FeRhCo$_{2}$N [#10], point defect C$_{\mathrm{N}}$, site fraction 1/6 / DFT (PBEsol) / mean density of states in a window of roughly ±0.4 eV centred on E$_{F}$ 1.050 states/eV per atom / spin polarisation in the vicinity of the Fermi level -29.34 % / total spin magnetic moment of the cell 38.68 Bohr magnetons / largest single-site spin moment (m$_{max}$) 2.468 Bohr magnetons
Ba4Pd5Rh3Cd4 [Cm] / PET-OMat-S (machine-learned potential) / bulk modulus K 33 GPa